Calculated properties

At the harmonic transition-state theory on r2SCAN+rVV10//rev-vdW-DF2 level, the reaction NH₃* → NH₂* + H* on Ir(111) precovered with 1.9 hfac per nm² (1.61 nm² cell, hfac: hexafluoroacetylacetonate) (remark: the same calculation in rev-vdW-DF2 missed its lab check on clean surfaces' barriers; any barrier to entering the layer is left out) shows a log10 of the reaction probability per collision from the gas (300 °C, if the layer doesn't block it) of -2.2.
According to harmonic transition-state theory on r2SCAN+rVV10//rev-vdW-DF2, the surface reaction SiH₂I₂_ad → SiH₂I_ad + I_ad on Si-terminated TaSi₂(101̄2) in the presence of 7.9 coadsorbed Br per nm² (supercell area of 1.53 nm²) (remark: the same calculation in rev-vdW-DF2 missed its lab check on clean surfaces' barriers; the layer has a lower arrangement that the search missed; the surface itself rearranges; the layer rearranges into a higher form than its reference, and a lower one may exist; may include a further rebuilding of the surface; only an estimate, as no saddle converged) has a log10 of the reaction probability per collision from the gas (300 °C, if the layer doesn't block it) of -25.5.
According to harmonic transition-state theory on optB88-vdW//rev-vdW-DF2, SiH₄(ads) → SiH₃(ads) + H(ads) on Si-terminated IrSi(011), axes b < a < c, at an Cl precoverage of 8.9 nm⁻² (supercell area of 1.57 nm²) (remark: the same calculation in rev-vdW-DF2 missed its lab check on clean surfaces' barriers; any barrier to entering the layer is left out) has a log10 of the reaction probability per collision from the gas (300 °C, if the layer doesn't block it) of -6.3.
At the harmonic transition-state theory on optB88-vdW//rev-vdW-DF2 level, the reaction Ru(cymene)(tmm)* → Ru(cyclo[C(C(CH3)2)CHCHC(CH3)CHCH])(tmm)* + H* on Ru(0001) precovered with 7.5 O per nm² (1.59 nm² cell, cymene: p-cymene, tmm: trimethylenemethane) (remark: the same calculation in rev-vdW-DF2 missed its lab check on clean surfaces' barriers; the barrier may be too high, as the path starts above the reactants' lowest state; any barrier to entering the layer is left out; may be too fast, as any rise to the separated fragments isn't counted) shows a log10 of the reaction probability per collision from the gas (300 °C, if the layer doesn't block it) of -2.0.